Calculated properties

We ran HISS on the V_Hf defect in monoclinic hafnium oxide (N↑ − N↓ equivalent to 1 μB at q = -1 and 0 μB at q = -2, higher-lying local minimum at q = -1) (remark: one charge is never the lowest (negative U); this method missed its lab check) and found that its E(-/2-) - E_VBM is 2.61 eV and its E_CBM - E(-/2-) is 3.97 eV.
When the Pb_C defect in 4H-silicon carbide (at the 2b Wyckoff position with 4 Si nearest neighbours, average distance 1.88 Å) is calculated with DD-RSH-CAM (remark: spin-orbit coupling matters here, and is left out), the E(3+/2+) - E_VBM is 0.42 eV, the E_CBM - E(3+/2+) is 2.92 eV, the E(2+/+) - E_VBM is 0.78 eV, the E_CBM - E(2+/+) is 2.55 eV, the E(+/0) - E_VBM is 1.25 eV and the E_CBM - E(+/0) is 2.09 eV.
When V_Si-V_N in β-silicon nitride (3-fold Si-coordinated N site, mean distance 1.73 Å, total magnetic moment 1 μB for q = 0 and 0 μB for q = -1, metastable configuration for q = -1) is calculated with HISS (remark: this method missed its lab check), the E(0/-) - E_VBM is 2.21 eV and the E_CBM - E(0/-) is 4.42 eV.
When the O-site N dopant in amorphous InGaZnO (In/Ga/Zn = 1/1/2) (where the removed O had bonds to In (2.04 and 2.17 Å) and Zn (2.07 and 2.10 Å)) is calculated with HSE06 (remark: a learned potential made the glass; not checked against measurements, and a related check on crystals missed; one site in one model), the E(+/-) - E_VBM is 1.71 eV.
When a freestanding 2H-phase WSe2 monolayer with one W atom replaced by Re under 2% in-plane biaxial tension is calculated with rev-vdW-DF2 (remark: such values missed their lab check), the E(+/0) - E_VBM is 0.85 eV, the E_CBM - E(+/0) is 0.52 eV, the vacuum-aligned ε(+1/0) is -4.56 eV, the E(0/-) - E_VBM is 1.61 eV, the E_CBM - E(0/-) is -0.25 eV and the vacuum-aligned ε(0/-1) is -3.79 eV.
When Y on Si's site in HfSiO4 [I41/amd] is calculated with DD-RSH-CAM (remark: the carriers may be the host's own; a charge may not be stable; this method missed its lab check), the E(3+/2+) - E_VBM is 1.20 eV and the E_CBM - E(3+/2+) is 7.66 eV.
When the Fe_i defect in InAl7N8 [Cm] (atomically ordered alloy) is calculated with G0W0@r2SCAN + r2SCAN relaxation energies (remark: a lower state may be missing; less sure for a partly filled d or f shell; an unsure finite-size correction; the host's gap may be too narrow; not converged with the cell's size; not checked against measurements), the E(3+/2+) - E_VBM is 0.81 eV.
We ran G0W0@r2SCAN + r2SCAN relaxation energies on the Au_i defect in sinoite (disilicon dinitride oxide) (remark: a lower state may be missing; spin-orbit coupling matters here, and is left out; less sure for a partly filled d or f shell; a charge may not be stable; the carriers may be the host's own; an unsure finite-size correction; the host's gap may be too narrow; not converged with the cell's size; not checked against measurements) and found that its E(2+/+) - E_VBM is 0.04 eV.